First-principles data

With r2SCAN, we obtain for a (110)-oriented Y5Si4 surface in P41212 a work function of 2.90 eV.
With r2SCAN+rVV10, we obtain for a (010)-oriented Ag8Cd3Ge4WTe12Se4 surface in Cm a work function of 5.07 eV.